With HSE06 on r2SCAN geometries, we obtain for an O atom (bonded to 1 In, 2 Ga and 1 Zn; 3.13 Å from the defect) at an O vacancy (charge +2; the missing O was bonded to 3 In; nearest metals In at 2.2 Å, In at 2.3 Å, In at 2.4 Å, Zn at 2.8 Å and Ga at 3.4 Å) in InGaZnO4 (amorphous, quench rate = 3 K/ps) (remark: such values missed their lab check; a learned potential made the glass; includes a lasting rearrangement of the glass) a ¹⁷O quadrupole coupling constant (C_Q) of -2.18 MHz.